Q: What does r²SCAN+rVV10 give for AgC4N3 (Ima2)?
A: The nearest neighbours (C–N) is 1.16 Å, the nearest neighbours (C–C) is 1.39 Å and the nearest neighbours (Ag–N) is 2.12 Å.

Task: estimate the DFT (r2SCAN) result for LaCu<sub>2</sub>Ga<sub>2</sub> (P4/nmm).
Answer: nearest neighbours (Cu–Ga) 2.46 Å and nearest neighbours (La–Cu) 3.26 Å

Q: What does r²SCAN+rVV10 give for Li<sub>2</sub>ZnI<sub>3</sub>Br (Pmn2<sub>1</sub>)?
A: The nearest neighbours (Zn–Br) is 2.44 Å, the nearest neighbours (Li–Br) is 2.51 Å and the nearest neighbours (Zn–I) is 2.61 Å.

Q: What does r²SCAN+rVV10 give for Cs<sub>2</sub>PaNpSe<sub>6</sub> (Fm-3m)?
A: The nearest neighbours (Pa–Se) is 2.74 Å, the nearest neighbours (Np–Se) is 2.77 Å and the nearest neighbours (Cs–Se) is 3.89 Å.

Q: What does DFT (r2SCAN) give for ErPd₂In (No. 225)?
A: The nearest neighbours (Er–Pd) is 2.90 Å and the nearest neighbours (Pd–In) is 2.90 Å.

Task: estimate the DFT (r2SCAN) result for Na<sub>6</sub>ZnGe<sub>2</sub> (C2/m).
Answer: nearest neighbours (Zn–Ge) 2.38 Å, nearest neighbours (Na–Ge) 2.98 Å and nearest neighbours (Na–Zn) 3.02 Å

Task: estimate the DFT (r2SCAN) result for Ni<sub>3</sub>IrGe<sub>4</sub> (Pm).
Answer: nearest neighbours (Ni–Ge) 2.32 Å and nearest neighbours (Ir–Ge) 2.40 Å

Task: estimate the DFT (r2SCAN) result for SrZn<sub>4</sub>Ge<sub>3</sub> (P4/mmm).
Answer: nearest neighbours (Ge–Ge) 2.51 Å, nearest neighbours (Zn–Ge) 2.56 Å and nearest neighbours (Sr–Ge) 3.37 Å